Computed values

Crystal	Space group	Case	Theory	Remark	Result
La2Lu4IrTe2	Amm2	-	DFT-r2SCAN	-	energy of formation -0.81 eV per atom
intermetallic Hf2Pd	No. 227	neutral palladium interstitial (Pd_i), 24-atom supercell, Hf-rich conditions	PET-MAD-S 1.6 (machine-learned potential)	-	defect formation energy 1.73 eV
intermetallic TiZn6	No. 166	(0001) facet, film 13.8 angstroms in thickness	DFT-r2SCAN	-	work function 3.94 eV
indium gallium aluminum antimonide In2GaAl2Sb5	No. 119	(100) facet, film 8.9 angstroms in thickness	DFT-PBEsol	-	surface energy 0.53 J/m²
yttrium copper oxide YCuO3	No. 57	-	MACE-MPA-0 (machine-learned potential)	-	energy of formation -2.20 eV per atom
intermetallic BaPd2Ga	No. 194	(10-10) facet, film 11.4 angstroms in thickness	mBEEF	doubtful: it includes the strain energy of another functional's geometry	surface energy 1.01 J/m²
rubidium chromium selenide RbCrSe2	No. 160	-	DFT-HSE06	-	calculated band gap 1.64 eV
intermetallic VWSn	No. 139	tantalum on the vanadium site (Ta_V), substituted fraction x = 1/10	DFT-r2SCAN	-	substitution energy 0.34 eV